{"formula": "CsAuF6", "sg": "No. 148", "case": "(10-10) biaxial strain, ε = -3%", "xc": "r²SCAN", "static εr": 4}
{"formula": "RbLiCdO2", "sg": "No. 12", "xc": "GGA-PBEsol", "static εr": 10}
{"formula": "KTiF5", "sg": "No. 71", "xc": "r2SCAN+D3(BJ)-ATM", "static εr": 15}
{"formula": "BaTiF6", "sg": "No. 166", "case": "uniaxially strained by -1.2% along [11-20]", "xc": "r²SCAN", "static εr": 10}
{"formula": "Cd3Zn2Te5", "sg": "Imm2", "xc": "GGA-PBEsol", "remark": "doubtful", "static εr": 12}
{"formula": "AlPOSe3", "sg": "P1", "xc": "r2SCAN+D3(BJ)", "static εr": 7}
{"formula": "NaCuHgHfSSe3", "sg": "No. 1", "xc": "GGA-PBEsol", "remark": "doubtful", "static εr": 14}
{"formula": "Ca4PbTeSe4", "sg": "I4/m", "xc": "r²SCAN", "static εr": 19}
{"formula": "CsLiS", "sg": "No. 187", "xc": "GGA-PBEsol", "static εr": 9}
{"formula": "BaZnO2", "sg": "No. 63", "case": "(010) biaxial strain, ε = +1%", "xc": "r²SCAN", "static εr": 18}
{"formula": "SrB2PtO6", "sg": "R-3", "case": "+3% biaxial strain in the (11-20) plane, other dimensions held", "xc": "r²SCAN", "static εr": 9}
{"formula": "Ba2AlNbO6", "sg": "No. 225", "xc": "GGA-PBEsol", "static εr": 26}
{"formula": "BeZn4S4Se", "sg": "No. 160", "xc": "r²SCAN", "static εr": 9}
{"formula": "Y2SiMoO8", "sg": "I-4", "case": "-1.2% biaxial strain in the (001) plane", "xc": "r2SCAN+D3(BJ)-ATM", "static εr": 16}
{"formula": "SrTiO3", "sg": "No. 11", "case": "uniaxially strained by +1.5% along [001]", "xc": "GGA-PBEsol", "static εr": 10, "experiment": "unstrained SrTiO3 (cubic, Pm-3m): static permittivity = 310"}
{"formula": "Mg2SiO4", "sg": "No. 164", "case": "uniaxially strained by +1.2% along [11-20]", "xc": "GGA-PBEsol", "static εr": 8, "experiment": "unstrained Mg2SiO4 (forsterite, Pnma): static permittivity = 6.2 (298 K)"}